WCoCu [Imm2] / HSE06 / ΔE_f: 0.5 eV atom⁻¹
TiIrCu2 [P4/nmm] / MACE-MPA-0 (machine-learned potential) / ΔE_f: -0.3 eV atom⁻¹
YHBrI [R3m] / rev-vdW-DF2 / ΔE_f: -1.6 eV atom⁻¹
Ba2GaVO6 [Fm-3m] / PBEsol / ΔE_f: -2.6 eV atom⁻¹
WPtHg [P4/nmm] / vdW-DF3-opt1 / ΔE_f: -0.1 eV atom⁻¹
CsRbLi2Se2 [P4mm] / PBEsol / ΔE_f: -1.2 eV atom⁻¹
LaIrNi [P-6m2] / BLYP / ΔE_f: -0.7 eV atom⁻¹
La2Ta3NbIr4 [C222] / r2SCAN / ΔE_f: -0.7 eV atom⁻¹
CrB3 [R-3m] / HSE06 / ΔE_f: 0.0 eV atom⁻¹
AgAlSe2 [P42/m] / WC / ΔE_f: -0.5 eV atom⁻¹
NbSn2S2Se4 [P3m1] / HSE06 (remark: doubtful: it includes the strain energy of another functional's geometry) / ΔE_f: -0.5 eV atom⁻¹
Sn2PtSe3S3 [P1] / r2SCAN (remark: doubtful: it includes the strain energy of another functional's geometry) / ΔE_f: -0.5 eV atom⁻¹
Mg3CdZn2O6 [P3m1] / PBEsol / ΔE_f: -2.0 eV atom⁻¹
Pt2CuAl [Fm-3m] / HSE06 / ΔE_f: -0.8 eV atom⁻¹
antiperovskite Sc3AlC [Pm-3m] / r2SCAN / ΔE_f: -0.7 eV atom⁻¹
Ba2SH2 [I4/mmm] / PBEsol / ΔE_f: -1.1 eV atom⁻¹